First-principles data

At the HSE06 level, AlInScN₃ (P3m1) ((0001)-plane biaxial strain: -1%) shows a volume per atom of 10.5 Å^3/atom.

According to rVV10, MnTaTe₄ (P2/m) has a formation energy of -0.17 eV atom⁻¹.

According to r2SCAN, Al₂BN₂P (Imm2) has a formation energy of -0.98 eV atom⁻¹.

According to PBEsol, MnCa₂O₃ (Immm) (lattice fixed to that of Ca₂CuO₃) has an electronic DOS in a window of about ±0.2 eV centered on the Fermi energy of 0.147 states/eV per atom, a spin polarization near EF of -13.22 % and a maximum local spin moment of 2.676 Bohr magnetons.